First-principles data

r²SCAN predicts that Sc4Bi2N [I4/mmm] has a minimum Sc–N interatomic distance of 2.21 Å and a minimum Sc–Bi interatomic distance of 3.06 Å.
r²SCAN gives Sc2ZrAgO [P4/mmm] a per-atom electron population of the occupied Sc(3d) states of 1.8, a barycentre of the filled part of the Sc 3d band referenced to the Fermi energy of -1.78 eV, a per-atom electron population of the occupied Zr(4d) states of 3.1, a barycentre of the filled part of the Zr 4d band referenced to the Fermi energy of -1.76 eV, a per-atom electron population of the occupied Ag(4d) states of 9.7 and a barycentre of the filled part of the Ag 4d band referenced to the Fermi energy of -4.97 eV.
r²SCAN predicts that Mg3Pt2Sn [Pmc2_1] has a per-atom electron population of the occupied Pt(5d) states of 9.4, a barycentre of the filled part of the Pt 5d band referenced to the Fermi energy of -3.47 eV, a per-atom electron population of the occupied Sn(5s) states of 1.6, a barycentre of the filled part of the Sn 5s band referenced to the Fermi energy of -7.57 eV, a per-atom electron population of the occupied Sn(5p) states of 3.1 and a barycentre of the filled part of the Sn 5p band referenced to the Fermi energy of -3.63 eV.
r²SCAN gives La6N3S4Cl [Pnma] an E_above_hull of 62 meV per atom, a cohesion energy of 5.86 eV per atom and a calculated density of 5.17 g cm⁻³.
r2SCAN+U+rVV10 predicts that KDyVCl6 [P-31c] has a mean atoms-in-molecules (AIM) basin volume for K of 21.5 Å³, a mean atoms-in-molecules (AIM) basin volume for Dy of 15.1 Å³, a mean atoms-in-molecules (AIM) basin volume for V of 11.4 Å³ and a mean atoms-in-molecules (AIM) basin volume for Cl of 33.6 Å³.
r²SCAN predicts that Ca3PtIn3Si2 [P-62m] has a Ca-3d N(E_F) per eV per Ca atom of 0.19, a Pt-5d N(E_F) per eV per Pt atom of 0.079, an In-5s N(E_F) per eV per In atom of 0.047, an In-5p N(E_F) per eV per In atom of 0.27 and a Si-3p N(E_F) per eV per Si atom of 0.29.
r²SCAN predicts that KBe2P3O10 [C2/c] has a hole eff. mass (6° from c) of 16 m₀ and a hole effective mass along the b axis of 20 m₀.
r2SCAN+rVV10 predicts that NaTl4I5 [Immm] has a formation energy per atom of -0.8 eV per atom.
r2SCAN+rVV10 gives Ba2ScGaSe5 [Cmc21] a V_zz(Sc) of 1.19 ×10²¹ V/m², an EFG asymmetry parameter η at the Sc site of 0.56, a size of the Sc NMR quadrupolar coupling C_Q of 6.31 MHz, a maximum scandium nuclear quadrupole resonance (NQR) frequency of 1.31 MHz, a V_zz(Ga) of -4.34 ×10²¹ V/m² and an EFG asymmetry parameter η at the Ga site of 0.57.
r2SCAN+rVV10 gives Cd2GeSiAs4 [I-4] a hydrostatic pressure coefficient of the energy gap of 93.7 meV/GPa, a computed change in band gap per unit volumetric strain of -6.31 eV, a computed volume deformation potential of the minimum direct band gap of -6.31 eV and a bulk modulus B of 67.3 GPa.
r2SCAN+rVV10 predicts that Ag2CdGeCl6 [R3] has a formation energy per atom of -0.9 eV per atom.
r²SCAN predicts that Cm3AsS5Cl2 [Cc] has a formation energy per atom of -1.9 eV per atom.